First-principles data

Crystal	Symmetry	System	Method	Remark	Result
niobium diselenide (NbSe2)	P63/mmc, hexagonal	Ti_Nb (site 2 of 2), 25% Ti	GFN1-xTB (tight binding)	doubtful: it relaxed to a cell whose proportions differ from the given one's by over 8%	near-Fermi-level density of states (DOS, window half-width ≈ 0.4 eV) 1.068 states/eV per atom
SrPd2Sb	Pnma	(100) surface, 11.6 Å film	r2SCAN	-	E_surf 1.00 J/m^2
PtCaBa	P4/nmm, tetragonal	(100) facet, 4.7 Å film	r²SCAN+rVV10	-	work function φ 2.34 eV
Bi3InS2SeTe3	Imm2, orthorhombic	-	MACE-MPA-0 (machine-learned potential)	doubtful: the cell and its end members may not have kept one structure	mixing enthalpy with respect to Imm2 In4S2SeTe3 and Imm2 Bi4S2SeTe3 8.524 meV atom⁻¹
TiHf5N6	R32, rhombohedral	v_Hf⁰ (site 2 of 2), 48-atom cell, from the pure elements	HSE06	doubtful: it includes the strain energy of another functional's geometry	E_form 4.23 eV
ditungsten nitride (W2N)	P63/mmc, hexagonal	v_W⁰, 24-atom cell	HISS	-	near-Fermi-level density of states (DOS, window half-width ≈ 0.4 eV) 0.372 states/eV per atom
Pd5Te	C2/m, monoclinic	(010) facet, 7.9 Å film	HSEsol	-	near-Fermi-level density of states (DOS, window half-width ≈ 0.2 eV) 0.434 states/eV per atom
Ba2BiSb3O8	Cm	-	PBEsol+D3	-	calculated Eg 2.84 eV
SnZn2HgS4	P-42m	-	rev-vdW-DF2	doubtful: the cell and its end members may not have kept one structure	mixing enthalpy with respect to P-43m SnHg3S4 and P-43m SnZn3S4 -7.743 meV atom⁻¹
CaB2SiO6	R-3	Ga substituting for B, 25% Ga	DD-RSH-CAM	-	calculated maximum gap around the Fermi energy 8.277 eV; calculated energy of the lowest unoccupied state relative to the highest occupied state 8.277 eV
SrLaAgIn	F-43m	-	PBEsol	-	elastic modulus C44 27.22 GPa; polycrystalline Poisson's ratio ν (Hill average) 0.323; isotropic aggregate VP 3.259 km/s; aggregate shear-wave velocity VS 1.668 km/s; θD from the mean sound velocity 181.0 K
NiSrBaF6	P3m1, trigonal	-	LDA+U	-	cell volume per atom 12.7 A^3/atom